Simulation summary

compound, symmetry, system, method, remark, result
Pr2Pt2In, P4/mbm, (100) surface, GGA-PBEsol, -, E_surf 1.18 J m⁻²
monoclinic vanadyl selenite, P2_1/c, -, r²SCAN+U, -, mean atomic volume 12.9 Å^3/atom
Ca2V2O7, P-1, -, HSE06 hybrid DFT, -, theoretical electronic band gap 4.97 eV
monoclinic Hf3TiN2, C2/m, -, r2SCAN meta-GGA, the magnetic order is undecided, largest site-resolved magnetic moment 0.39 Bohr magnetons; saturation magnetic polarisation Js 0.00 T; magnitude of the spin polarisation P at the Fermi energy 0.00 %; energetic preference for ferromagnetism over the lowest-lying alternative ordering -3 meV per magnetic atom